Calculated properties

formula  case  functional  remark  thermodynamic threshold (T = 0 K) [eV]
reaction TaCl2Br3(g) + e⁻ → TaCl2Br2(g) + Br⁻(g)  -  ωB97M-V//ωB97X-D3(BJ)  not checked against measurements  -0.55
dissociative electron attachment to gas-phase CoI(CO) producing CoI⁻ and CO  -  r²SCAN-D4//ωB97X-D3(BJ)  not checked against measurements; a ground state's spin is unsure  0.57
gas-phase dissociative ionization e⁻ + MeCp → C5H4⁺ (SMILES [C]1C=CC=C1) + CH3 + 2 e⁻  parent molecule: methylcyclopentadienyl radical  r²SCAN-D4//ωB97X-D3(BJ)  not checked against measurements  12.64
gas-phase dissociative electron attachment e⁻ + ZrCp2Cl2 → ZrCp2Cl⁻ + Cl  -  r²SCAN-D4//ωB97X-D3(BJ)  not checked against measurements; a ground state's spin is unsure  3.89
the gas-phase ion-pair formation e⁻ + BH2(SiH3) → BH(SiH3)⁺ + H⁻ + e⁻  -  CCSD(T)//ωB97X-D3(BJ)  not checked against measurements  11.08
gas-phase dissociative ionization e⁻ + Si(iPr)Cl3 → SiCl3 + iPr⁺ + 2 e⁻  -  CCSD(T)//ωB97X-D3(BJ)  not checked against measurements  11.21
gas-phase reaction e + NFCl2 → NFCl + Cl⁺ + 2e  -  PBE0-D3(BJ)//ωB97X-D3(BJ)  not checked against measurements  14.39
the gas-phase dissociative ionization e⁻ + TeO2Cl → TeO2 + Cl⁺ + 2 e⁻  -  CCSD(T)//ωB97X-D3(BJ)  not checked against measurements  13.86
gas-phase dissociative ionization e⁻ + Zr(OMe) → Zr⁺ + OCH3 + 2 e⁻  -  ωB97M-V//ωB97X-D3(BJ)  not checked against measurements; an atom's spin-orbit lowering may be too small  11.29
reaction Ta(SH)(g) + e⁻ → Ta(g) + SH⁺(g) + 2e⁻  -  r²SCAN-D4//ωB97X-D3(BJ)  not checked against measurements; a ground state's spin is unsure; an atom's spin-orbit lowering may be too small  13.99
Cl⁻ + GeCl(OH)⁺ ion-pair channel of gas-phase GeCl2(OH) under electron impact  -  r²SCAN-D4//ωB97X-D3(BJ)  not checked against measurements  8.29
the gas-phase ion-pair formation e⁻ + Rh(MeCp)2 → Rh(MeCp)⁺ + MeCp⁻ + e⁻  -  PBE0-D3(BJ)//ωB97X-D3(BJ)  not checked against measurements  8.45
the gas-phase dissociative ionization e⁻ + Si(CF3)Cl3 → Si(CF3)Cl2⁺ + Cl + 2 e⁻  -  r²SCAN-D4//ωB97X-D3(BJ)  not checked against measurements  12.92
ion-pair process e⁻ + SiF2(NH3) → [SiF2]⁻ + [NH3]⁺ + e⁻ (gas phase)  -  CCSD(T)//ωB97X-D3(BJ)  not checked against measurements  10.50
the gas-phase dissociative electron attachment e⁻ + CHF2CF2CH2F → CHF2CF2CH2⁻ (as loosely held pieces) + F  parent molecule: 1,1,2,2,3-pentafluoropropane  ωB97M-V//ωB97X-D3(BJ)  not checked against measurements  2.61
gas-phase ion-pair formation e⁻ + Mo(OMe)4 → Mo(OMe)3⁺ + OCH3⁻ + e⁻  -  r²SCAN-D4//ωB97X-D3(BJ)  not checked against measurements; a ground state's spin is unsure  8.20